Q: What does TASK give for H substituting for O (3-fold site) in PdTeO3 [P21/m] (1 in 18)?
A: The total magnetic moment per cell is 0.998 μ_B and the largest atomic spin magnetic moment is 0.372 μ_B.

Q: What does HISS give for a 2D form of monoclinic Nb3WSe8 [Cm, #8] (1L nanosheet)?
A: The theoretical band gap is 0.00 eV.

Q: What does r2SCAN+D3(BJ) give for orthorhombic SbPS3 [Pmn21, #31]?
A: The atomic volume is 23.0 Å^3/atom.

Task: estimate the PBEsol result for the (100) facet of tetragonal PrZnSbO [P4/nmm, #129] (film thickness 6.1 Å).
Answer: magnetic moment per atom 0.53 μB/atom

Task: estimate the SCAN result for a Hg-on-Ga substitution (next to 3 Pd, 2 Pt and 6 Ti) in hexagonal Ti2PtPdGa2 [P-6m2, #187] (25% Hg substitution).
Answer: electronic DOS in a window of about ±0.4 eV centered on the Fermi energy 0.576 states/eV per atom

Task: estimate the HSE06 result for orthorhombic TiV3In2 [Amm2, #38].
Answer: atomic volume 16.3 Å^3/atom

Q: What does HISS give for BaThSb2 [R-3m]?
A: The theoretical band gap is 0.39 eV.

Q: What does r²SCAN give for chalcopyrite CuInTe2 (remark: doubtful: the k-mesh, or the interpolation on it, may be too coarse)?
A: The lattice constant a is 6.266 angstrom and the unit-cell parameter c is 12.38 angstrom.
When CuInTe2 (I-42d) is measured, a = 6.17 Å (chalcopyrite, 300 K).